Calculated properties

Formula & Case & Method & Remark & Energy of mixing from Sb2Te3 and Sb2S3 as such sheets [meV/atom] \\
\hline
Sb4Te5S & sheet & PBE+D3 & doubtful: it includes the strain energy of another functional's geometry & 14.24 \\
Sb8Te7S5 & sheet & PET-OMAD-S (machine-learned potential) & - & 33.09 \\